DFT results

Compound	Space group	Case	Method	Remark	Result
MgCd2SSe2	Imm2	(010) surface, 12.6 Å film	GW (G0W0 from PBEsol)	-	calculated band-gap energy 2.93 eV
Mn₃Al₃Si₂Ge	#42	-	DFT (PBEsol)	-	compression modulus 176 GPa
MgSc₂In	#47	-	hybrid DFT (HSE06)	doubtful: it includes the strain energy of another functional's geometry	ΔH_f -0.32 eV per atom
HfTaSe₂Te₂	#10	-	rMGGAC	-	near-Fermi-level density of states (DOS, window half-width ≈ 0.2 eV) 0.406 states/eV per atom
Sr₃Ca₄Zn	#123	(110) surface, 11.0 Å thick	PET-MAD-S 1.6 (machine-learned potential)	-	surface energy 0.45 J/m^2
MnPt2Al	P4/mmm	(110) surface, 4.0 Å film	DFT (r2SCAN)	not the ground state; doubtful	spin polarisation near the Fermi level -23.26 %
KHClI	#6	Na at the K position, 1-in-8 replacement	AM05	-	calculated max. energy gap near E_F 4.245 eV; calculated ε(lowest unoccupied) − ε(highest occupied) 4.245 eV
Au₆CuIn₃	#148	-	hybrid DFT (HSE06)	-	near-Fermi-level density of states (DOS, window half-width ≈ 0.4 eV) 0.266 states/eV per atom
CsSnFBr₂	#11	(010) surface, 13.1 Å thick	HISS+SOC	doubtful: the cells may differ in a second way, such as a distortion that only some of them made, so their differences needn't come from the stated change	calculated direct band gap 4.182 eV
LiAlSnSe4	Imma	-	DFT (PBEsol)	-	50th-percentile optical transition energy 4.404 eV
TaNb2Mo3	Pmma	neutral Ta-on-Mo antisite (site 2 of 3), 24-atom cell	DFT (r2SCAN)	-	near-Fermi-level density of states (DOS, window half-width ≈ 0.4 eV) 0.772 states/eV per atom
Na2HgF4	C2/m	(001) surface, 5.1 Å film	DFT (PBEsol)	-	IP 6.51 eV
YZnAsO	#166	(112̄0) surface, 7.8 Å thick	DFT (PBEsol)	-	surface energy 0.86 J/m^2
La₄PtPd₃	#25	neutral La vacancy (next to 3 Pd and 4 Pt), 32-atom supercell, referenced to the pure elements	vdW-DF-C09	doubtful: it includes the strain energy of another functional's geometry	formation energy 3.65 eV
Au14CuGe	Amm2	neutral Au vacancy (site 3 of 7), 32-atom cell	hybrid DFT (HSE06)	-	near-Fermi-level density of states (DOS, window half-width ≈ 0.4 eV) 0.257 states/eV per atom
SrZrGeO5	C2/c	Bi substituting for Zr, 1 in 4	evGW@r2SCAN	-	calculated max. energy gap near E_F 2.370 eV; calculated ε(lowest unoccupied) − ε(highest occupied) 2.285 eV